First-principles data

elementary step CC(O)O* → CO$_2$* + C* over Ru(10$\bar{1}$5) in the presence of 14.8 preadsorbed O* per nm², in-plane cell area 1.35 nm²; harmonic transition-state theory on rev-vdW-DF2 (remark: this method missed its lab check on clean surfaces' barriers; the surface itself rearranges; the layer rearranges into a higher form than its reference, and a lower one may exist; the search may have missed a lower arrangement of the layer); log10 of the reverse rate constant in s⁻¹ at 300 °C, per site at unit coverages -6.6
gas-phase reaction CoCp(CO)2 + Si(OCH3)(OSiH3)3 → Co(CH3O)(CO)2 + Si(OSiH3)3(cyclo[CHCHCHCHCH]), second reactant: a molecular model of a methoxy group; surface modeled: silica; r2SCAN-D4//ωB97X-D3(BJ) (remark: not checked against measurements; a lower saddle may exist); H(TS) − H(separated reactants) at 298 K for triplet step 1 of 2 188.7 kJ mol⁻¹